{"formula": "gaseous RhCp(C4H6)⁺", "case": "doublet, cation of: (butadiene)(cyclopentadienyl)rhodium", "xc": "ωB97X-D3(BJ)", "Hirshfeld charge on the Rh atom [e]": 0.45, "Hirshfeld charge on the cyclopentadienyl ligand [e]": 0.27, "Hirshfeld charge on the butadiene ligand [e]": 0.28, "Hirshfeld spin population on the Rh atom": 0.51, "Hirshfeld spin population on the cyclopentadienyl ligand": 0.26, "Hirshfeld spin population on the butadiene ligand": 0.23}
{"formula": "gaseous RhCl2(NH2)⁺", "case": "doublet, cation of: amidodichlororhodium", "xc": "ωB97X-D3(BJ)", "Hirshfeld charge on the Rh atom [e]": 0.63, "Hirshfeld charge on each Cl atom [e]": 0.05, "Hirshfeld charge on the amido ligand [e]": 0.27, "Hirshfeld spin population on the Rh atom": 0.70, "Hirshfeld spin population on each Cl atom": 0.21, "Hirshfeld spin population on the amido ligand": -0.11}
{"formula": "gaseous Rh(Me-amd)(C2H4)2", "case": "name: (N,N'-dimethylacetamidinato)bis(ethylene)rhodium", "xc": "ωB97X-D3(BJ)", "Hirshfeld charge on the Rh atom [e]": 0.35, "Hirshfeld charge on the N,N'-dimethylacetamidinato ligand [e]": -0.16, "Hirshfeld charge on each ethylene ligand [e]": -0.09}
{"formula": "gaseous RhCp(chd)⁻", "case": "doublet, rearranged, anion of: (1,3-cyclohexadiene)(cyclopentadienyl)rhodium", "xc": "ωB97X-D3(BJ)", "remark": "the ion is at best metastable", "Hirshfeld charge on the Rh atom [e]": 0.22, "Hirshfeld spin population on the Rh atom": 0.78}